Computed values

We ran DFT-r2SCAN on wurtzite AlN with In on 16.7% of the cation sites and Gd on 16.7% of the cation sites (stress-free, one quasi-random Al32In8Gd8N48 cell) and found that its c-axis longitudinal speed of sound under open-circuit conditions is 7.60 km/s.

We ran DFT-PBEsol on wurtzite Al₀.₆₇Sc₀.₃₃N with 4.17% Be on the cation sublattice and 4.17% O on the anion sublattice (cell and ions relaxed to zero stress, single Al₃₀Sc₁₆Be₂N₄₆O₂ SQS cell) and found that its c-axis longitudinal speed of sound under open-circuit conditions is 8.45 km/s.

We ran r2SCAN+rVV10 on ZnO (wurtzite), Mg content 33.3% of cation sites ((0001) film, ε_xx = ε_yy = +3%, single SQS cell (Zn₃₂Mg₁₆O₄₈)) (remark: not checked against measurements) and found that its c-axis longitudinal speed of sound under open-circuit conditions is 6.08 km/s.

When wurtzite-type AlN with magnesium substituted on 25% and tin on 25% of the cation sites (cell and ions relaxed to zero stress, single Al₂₄Mg₁₂Sn₁₂N₄₈ SQS cell) is calculated with r2SCAN+rVV10, the c-axis longitudinal speed of sound under open-circuit conditions is 8.35 km/s.

We ran DFT-r2SCAN on wurtzite AlN with Lu on 16.7% of the cation sites ((0001) film at -3% biaxial strain, one quasi-random Al40Lu8N48 cell) (remark: not checked against measurements) and found that its c-axis longitudinal speed of sound under open-circuit conditions is 8.66 km/s.

When wurtzite-type GaN with strontium substituted on 12.5% and germanium on 12.5% of the cation sites (cell and ions relaxed to zero stress, single Ga₃₆Sr₆Ge₆N₄₈ SQS cell) is calculated with r2SCAN+rVV10 (remark: not checked against measurements), the c-axis longitudinal speed of sound under open-circuit conditions is 7.20 km/s.

When GaN (wurtzite), Gd content 33.3% of cation sites (cell and ions relaxed to zero stress, single Ga₃₂Gd₁₆N₄₈ SQS cell) is calculated with DFT-PBEsol (remark: not checked against measurements), the c-axis longitudinal speed of sound under open-circuit conditions is 5.72 km/s.

When wurtzite-type AlN with zinc substituted on 4.17% and titanium on 4.17% of the cation sites (cell and ions relaxed to zero stress, single Al₄₄Zn₂Ti₂N₄₈ SQS cell) is calculated with r2SCAN+rVV10, the c-axis longitudinal speed of sound under open-circuit conditions is 10.63 km/s.

When wurtzite-type AlN with calcium substituted on 25% and zirconium on 25% of the cation sites (cell and ions relaxed to zero stress, single Al₂₄Ca₁₂Zr₁₂N₄₈ SQS cell) is calculated with DFT (LDA), the c-axis longitudinal speed of sound under open-circuit conditions is 7.01 km/s.

We ran DFT-r2SCAN on Al₀.₆₇Sc₀.₃₃N (wurtzite), La content 8.33% of cation sites ((0001) film, ε_xx = ε_yy = -2%, single SQS cell (Al₂₈Sc₁₆La₄N₄₈)) (remark: not checked against measurements) and found that its c-axis longitudinal speed of sound under open-circuit conditions is 8.36 km/s.

When wurtzite-type AlN with magnesium substituted on 25% and tungsten on 8.33% of the cation sites (cell and ions relaxed to zero stress, single Al₃₂Mg₁₂W₄N₄₈ SQS cell) is calculated with r2SCAN+rVV10, the c-axis longitudinal speed of sound under open-circuit conditions is 8.42 km/s.

We ran DFT-HSE06 on wurtzite-type Al₀.₇₅Sc₀.₂₅N with zinc substituted on 2.08% and silicon on 2.08% of the cation sites (cell and ions relaxed to zero stress, single Al₃₄Sc₁₂SiZnN₄₈ SQS cell) and found that its c-axis longitudinal speed of sound under open-circuit conditions is 9.33 km/s.

When cation-deficient wurtzite GaN with 6.25% of cation sites vacant to compensate Ge on 18.8% of cation sites (cell and ions relaxed to zero stress, single Ga₃₆Ge₉N₄₈ SQS cell) is calculated with DFT-HSE06 (remark: not checked against measurements), the c-axis longitudinal speed of sound under open-circuit conditions is 7.84 km/s.

We ran DFT-PBEsol on wurtzite Al0.75Sc0.25N with Zr on 6.25% of the cation sites and compensating vacancies on 2.08% of the cation sites ((0001) film at -3% biaxial strain, one quasi-random Al32Sc12Zr3N48 cell) (remark: not checked against measurements) and found that its c-axis longitudinal speed of sound under open-circuit conditions is 8.70 km/s.

When Zn₀.₆₇Mg₀.₃₃O (wurtzite), Ca content 4.17% of cation sites (cell and ions relaxed to zero stress, single Zn₃₀Mg₁₆Ca₂O₄₈ SQS cell) is calculated with DFT-r2SCAN (remark: not checked against measurements), the c-axis longitudinal speed of sound under open-circuit conditions is 6.72 km/s.

We ran DFT-HSE06 on the wurtzite polymorph of ZnS (fully relaxed cell) (remark: not checked against measurements) and found that its c-axis longitudinal speed of sound under open-circuit conditions is 5.95 km/s.

We ran DFT (LDA) on Al₀.₆₇Sc₀.₃₃N (wurtzite), Ga content 8.33% of cation sites ((0001) film, ε_xx = ε_yy = +3%, single SQS cell (Al₂₈Sc₁₆Ga₄N₄₈)) (remark: not checked against measurements) and found that its c-axis longitudinal speed of sound under open-circuit conditions is 7.90 km/s.

When GaN (wurtzite), Gd content 50% of cation sites (cell and ions relaxed to zero stress, single Ga₂₄Gd₂₄N₄₈ SQS cell) is calculated with DFT-HSE06 (remark: not checked against measurements), the c-axis longitudinal speed of sound under open-circuit conditions is 5.30 km/s.

When cation-deficient wurtzite AlN with 4.17% of cation sites vacant to compensate Zr on 12.5% of cation sites (cell and ions relaxed to zero stress, single Al₄₀Zr₆N₄₈ SQS cell) is calculated with DFT (LDA), the c-axis longitudinal speed of sound under open-circuit conditions is 9.10 km/s.

When Al₀.₇₅Sc₀.₂₅N (wurtzite), Y content 16.7% of cation sites (cell and ions relaxed to zero stress, single Al₂₈Sc₁₂Y₈N₄₈ SQS cell) is calculated with DFT (LDA), the c-axis longitudinal speed of sound under open-circuit conditions is 7.86 km/s.

When GaN (wurtzite), Gd content 25% of cation sites (cell and ions relaxed to zero stress, single Ga₃₆Gd₁₂N₄₈ SQS cell) is calculated with DFT-HSE06 (remark: not checked against measurements), the c-axis longitudinal speed of sound under open-circuit conditions is 6.33 km/s.

When cation-deficient wurtzite Al₀.₇₅Sc₀.₂₅N with 2.08% of cation sites vacant to compensate Si on 6.25% of cation sites ((0001) film, ε_xx = ε_yy = -3%, single SQS cell (Al₃₂Sc₁₂Si₃N₄₈)) is calculated with DFT-PBEsol (remark: not checked against measurements), the c-axis longitudinal speed of sound under open-circuit conditions is 9.51 km/s.

We ran DFT (LDA) on AlN (wurtzite), Sb content 8.33% of cation sites (cell and ions relaxed to zero stress, single Al₄₄Sb₄N₄₈ SQS cell) and found that its c-axis longitudinal speed of sound under open-circuit conditions is 9.59 km/s.

When wurtzite GaN with Li on 8.33% of the cation sites and Si on 16.7% of the cation sites (stress-free, one quasi-random Ga36Si8Li4N48 cell) is calculated with DFT-HSE06 (remark: not checked against measurements), the c-axis longitudinal speed of sound under open-circuit conditions is 8.45 km/s.

We ran DFT-HSE06 on wurtzite AlN with Er on 8.33% of the cation sites (stress-free, one quasi-random Al44Er4N48 cell) and found that its c-axis longitudinal speed of sound under open-circuit conditions is 9.45 km/s.

We ran DFT-HSE06 on wurtzite GaN with Dy on 8.33% of the cation sites (stress-free, one quasi-random Ga44Dy4N48 cell) (remark: not checked against measurements) and found that its c-axis longitudinal speed of sound under open-circuit conditions is 7.34 km/s.

We ran DFT-PBEsol on wurtzite GaN doped with 41.7% Sc on the cation sites, with the dopants aligned in continuous columns along the c axis (relaxed lattice, Ga₂₈Sc₂₀N₄₈ simulation cell) (remark: not checked against measurements) and found that its c-axis longitudinal speed of sound under open-circuit conditions is 6.90 km/s.

When wurtzite AlN with Gd on 16.7% of the cation sites ((0001) film at 0% biaxial strain, one quasi-random Al40Gd8N48 cell) is calculated with DFT-PBEsol (remark: not checked against measurements), the c-axis longitudinal speed of sound under open-circuit conditions is 8.20 km/s.

When Al₀.₆₇Sc₀.₃₃N (wurtzite), Y content 16.7% of cation sites (cell and ions relaxed to zero stress, single Al₂₄Sc₁₆Y₈N₄₈ SQS cell) is calculated with DFT-PBEsol, the c-axis longitudinal speed of sound under open-circuit conditions is 7.49 km/s.

We ran r2SCAN+rVV10 on wurtzite GaN with Mg on 8.33% of the cation sites and Si on 8.33% of the cation sites ((0001) film at 0% biaxial strain, one quasi-random Ga40Mg4Si4N48 cell) (remark: not checked against measurements) and found that its c-axis longitudinal speed of sound under open-circuit conditions is 8.28 km/s.

We ran r2SCAN+rVV10 on wurtzite Al0.67Sc0.33N with Ge on 18.8% of the cation sites and compensating vacancies on 6.25% of the cation sites (stress-free, one quasi-random Al20Sc16Ge9N48 cell) and found that its c-axis longitudinal speed of sound under open-circuit conditions is 7.91 km/s.

We ran DFT (LDA) on GaN (wurtzite), Y content 33.3% of cation sites ((0001) film, ε_xx = ε_yy = +1%, single SQS cell (Ga₃₂Y₁₆N₄₈)) (remark: not checked against measurements) and found that its c-axis longitudinal speed of sound under open-circuit conditions is 6.44 km/s.